Calculations on chalcopyrite AgAlSe$_{2}$ with PBEsol yield a bulk modulus of 62 GPa.
Calculations on a Co-on-Sn substitution in Sr2PbO4-type Cd$_{2}$SnO$_{4}$ (sublattice concentration 1/4) with PBEsol yield a net spin moment of the cell of 1 μB and a largest spin moment on one atom of 0.698 μB.
Calculations on SrAl$_{2}$Ge$_{2}$O$_{8}$ (P$\bar{3}$) with PBEsol yield a bulk modulus of 89 GPa.
Calculations on Cr3Au5 (Cmmm) with r2SCAN (remark: not the ground state) yield a density of states within about 0.4 eV of the Fermi level of 0.557 states/eV per atom, a spin polarisation near the Fermi level of 42.41 % and a largest spin moment on one atom of 3.997 μB.
Calculations on A15 V3Ge (Pm-3n) with rev-vdW-DF2 yield a density of states within about 0.4 eV of the Fermi level of 1.288 states/eV per atom.
With r2SCAN, we obtain for W substituting for Si in Bi2Si3O9 (P63/m) (1 in 6) a net spin moment of the cell of 2 μB.
Calculations on a (010) slab of Rb$_{2}$ZrCl$_{4}$Br$_{2}$ (C2/m) (14.5 Å thick layer) with rev-vdW-DF2 yield an electron affinity of 3.84 eV.
With r²SCAN+SOC, we obtain for Np$_{2}$SO (P4/mmm) a density of states within about 0.4 eV of the Fermi level of 1.071 states/eV per atom, a largest spin moment on one atom of 3.595 μB and a largest orbital moment on one atom, in size of 1.550 μB.